DFT results

Pd4AgAu4 [I4/mmm] by DFT-r2SCAN (remark: metallic, and in good metals electrons carry most of the heat) → bulk over shear modulus 4.03, longitudinal sound speed 3.79 km/s, transverse sound speed 1.64 km/s, mean sound speed 1.85 km/s, Debye temperature 217 K, minimum lattice thermal conductivity 0.61 W/(m K)